YSc2Ga3O9 (P63cm), temperature: 300; Boltzmann equation in PET-MAD, on a structure that the potential relaxed and DFT didn't; average phonon thermal conductivity at 300 K from Boltzmann transport with an ML potential: 9.88 W/m·K; maximum directional lattice thermal conductivity κ_lat at T = 300 K (BTE with MLIP force constants): 11.27 W/m·K; lattice thermal conductivity along the least conductive direction at 300 K (BTE, machine-learned potential): 9.19 W/m·K; κ_L anisotropy (max/min) at 300 K from the phonon BTE with an ML potential: 1.23; isotopically pure mean κ_L at 300 K (MLIP, BTE): 10.08 W/m·K; average phonon linewidth as a percentage of frequency at 300 K from a BTE calculation with a machine learning potential (MLP): 2.03 %
NaGeB6 (Cmce), temperature: 300; Boltzmann equation in PET-MAD, on a structure that the potential relaxed and DFT didn't; average phonon thermal conductivity at 300 K from Boltzmann transport with an ML potential: 16.46 W/m·K; isotopically pure mean κ_L at 300 K (MLIP, BTE): 18.22 W/m·K; average phonon linewidth as a percentage of frequency at 300 K from a BTE calculation with a machine learning potential (MLP): 2.01 %; fractional contribution of the wave-like channel to κ_ph at T = 300 K from the BTE using a machine-learning potential (MLP): 2.12 %; MLIP-BTE ratio of four-phonon to total scattering for heat-conducting modes at T = 300 K: 3.3 %; phonon MFP at 50% of cumulative κ_L at 300 K from the Boltzmann transport equation with an MLIP: 180.4 nm
Sr3PbSc2Ga2O10 (P1), temperature: 300; Boltzmann equation in PET-MAD, on a structure that the potential relaxed and DFT didn't; average phonon thermal conductivity at 300 K from Boltzmann transport with an ML potential: 1.49 W/m·K; maximum directional lattice thermal conductivity κ_lat at T = 300 K (BTE with MLIP force constants): 1.58 W/m·K; lattice thermal conductivity along the least conductive direction at 300 K (BTE, machine-learned potential): 1.35 W/m·K; κ_L anisotropy (max/min) at 300 K from the phonon BTE with an ML potential: 1.17; isotopically pure mean κ_L at 300 K (MLIP, BTE): 1.49 W/m·K; average phonon linewidth as a percentage of frequency at 300 K from a BTE calculation with a machine learning potential (MLP): 4.96 %
ZnBe2S3 (I-4m2), temperature: 300; Boltzmann equation in PET-MAD, on a structure that the potential relaxed and DFT didn't; average phonon thermal conductivity at 300 K from Boltzmann transport with an ML potential: 32.59 W/m·K; maximum directional lattice thermal conductivity κ_lat at T = 300 K (BTE with MLIP force constants): 38.64 W/m·K; lattice thermal conductivity along the least conductive direction at 300 K (BTE, machine-learned potential): 20.48 W/m·K; κ_L anisotropy (max/min) at 300 K from the phonon BTE with an ML potential: 1.89; isotopically pure mean κ_L at 300 K (MLIP, BTE): 34.48 W/m·K; average phonon linewidth as a percentage of frequency at 300 K from a BTE calculation with a machine learning potential (MLP): 0.56 %
AlGeAs (P3m1), temperature: 300; Boltzmann equation in PET-MAD, on a structure that the potential relaxed and DFT didn't; average phonon thermal conductivity at 300 K from Boltzmann transport with an ML potential: 41.32 W/m·K; maximum directional lattice thermal conductivity κ_lat at T = 300 K (BTE with MLIP force constants): 44.65 W/m·K; lattice thermal conductivity along the least conductive direction at 300 K (BTE, machine-learned potential): 34.65 W/m·K; κ_L anisotropy (max/min) at 300 K from the phonon BTE with an ML potential: 1.29; isotopically pure mean κ_L at 300 K (MLIP, BTE): 43.54 W/m·K; average phonon linewidth as a percentage of frequency at 300 K from a BTE calculation with a machine learning potential (MLP): 0.37 %
MgNb2O4 (Pmma), temperature: 300; Boltzmann equation in PET-MAD, on a structure that the potential relaxed and DFT didn't; average phonon thermal conductivity at 300 K from Boltzmann transport with an ML potential: 22.85 W/m·K; maximum directional lattice thermal conductivity κ_lat at T = 300 K (BTE with MLIP force constants): 33.26 W/m·K; lattice thermal conductivity along the least conductive direction at 300 K (BTE, machine-learned potential): 7.34 W/m·K; κ_L anisotropy (max/min) at 300 K from the phonon BTE with an ML potential: 4.53; isotopically pure mean κ_L at 300 K (MLIP, BTE): 23.14 W/m·K; average phonon linewidth as a percentage of frequency at 300 K from a BTE calculation with a machine learning potential (MLP): 0.79 %
LiHfPt3AgBe12 (P3m1), temperature: 300; Boltzmann equation in PET-MAD, on a structure that the potential relaxed and DFT didn't; average phonon thermal conductivity at 300 K from Boltzmann transport with an ML potential: 4.64 W/m·K; maximum directional lattice thermal conductivity κ_lat at T = 300 K (BTE with MLIP force constants): 5.28 W/m·K; lattice thermal conductivity along the least conductive direction at 300 K (BTE, machine-learned potential): 3.36 W/m·K; κ_L anisotropy (max/min) at 300 K from the phonon BTE with an ML potential: 1.57; isotopically pure mean κ_L at 300 K (MLIP, BTE): 4.67 W/m·K; average phonon linewidth as a percentage of frequency at 300 K from a BTE calculation with a machine learning potential (MLP): 1.49 %
SnV6O8F6 (C2/m), temperature: 300; Boltzmann equation in PET-OMat, on a structure that the potential relaxed and DFT didn't; average phonon thermal conductivity at 300 K from Boltzmann transport with an ML potential: 8.55 W/m·K; maximum directional lattice thermal conductivity κ_lat at T = 300 K (BTE with MLIP force constants): 17.32 W/m·K; lattice thermal conductivity along the least conductive direction at 300 K (BTE, machine-learned potential): 4.10 W/m·K; κ_L anisotropy (max/min) at 300 K from the phonon BTE with an ML potential: 4.23; isotopically pure mean κ_L at 300 K (MLIP, BTE): 8.59 W/m·K; average phonon linewidth as a percentage of frequency at 300 K from a BTE calculation with a machine learning potential (MLP): 1.65 %